DFT-PBE predicts that Mn₂Ni₄RhCu [I4/mmm, #139] has a D_calc of 8.89 g cm⁻³, an energy relative to competing phases of 39 meV atom⁻¹, a cohesive energy of 4.59 eV atom⁻¹ and a density of states at the Fermi energy of 1.04 per eV per atom.